compound	space group	case	theory	remark	result
trigonal Nb$_{4}$S$_{5}$Se$_{3}$	P3m1, no. 156	ε$_{biax}$ = +1% in the (0001) plane	DFT-r2SCAN	doubtful	DOS near E$_{F}$ (about ±0.4 eV) 0.681 states/eV per atom
tetragonal Fe$_{2}$Sb	P4/nmm, no. 129	-	DFT-PBE	not the ground state	DOS near E$_{F}$ (about ±0.4 eV) 1.380 states/eV per atom; largest atomic spin magnetic moment 2.355 μB
cubic KO$_{4}$W$_{2}$	Fd-3m, no. 227	pressurized to 3 GPa	DFT-PBEsol	-	DOS near E$_{F}$ (about ±0.4 eV) 1.085 states/eV per atom
trigonal MoN$_{2}$Ta	P-3m1, no. 164	-	DFT (LDA)	-	DOS near E$_{F}$ (about ±0.4 eV) 0.422 states/eV per atom
tetragonal F$_{4}$LiV	I4$_{1}$md, no. 109	biaxially strained by +3.6% in the (100) plane, cell otherwise fixed	DFT-PBE	doubtful	DOS near E$_{F}$ (about ±0.4 eV) 0.503 states/eV per atom; spin polarisation of the electronic states near the Fermi level 100 %
trigonal S$_{2}$Se$_{2}$TaW	P3m1, no. 156	-	r2SCAN+D3(BJ)	-	DOS near E$_{F}$ (about ±0.4 eV) 0.318 states/eV per atom
HfNbO₄	I4₁/a, #88	-	DFT-PBEsol	doubtful	DOS near E$_{F}$ (about ±0.4 eV) 0.618 states/eV per atom
orthorhombic Ba$_{3}$Hf$_{3}$Mg$_{2}$Sb$_{10}$	Amm2, no. 38	-	r2SCAN+rVV10	-	DOS near E$_{F}$ (about ±0.4 eV) 0.511 states/eV per atom